crystal	space group	case	method	remark	⁶⁹Ga A-tensor eigenvalue of least magnitude [MHz]	middle principal value of A(⁶⁹Ga) by magnitude [MHz]	largest-magnitude principal value of the ⁶⁹Ga hyperfine tensor [MHz]
wurtzite GaN	P63mc	Fe on Ga's site, charge 0, spin 5/2, about C3v symmetry, nucleus: Ga with 4 N at 1.95 Å, 3.18 Å from the atom with the most spin, mean of 3 alike	HSE06	the isotropic part lacks core polarization	2.95	3.68	6.35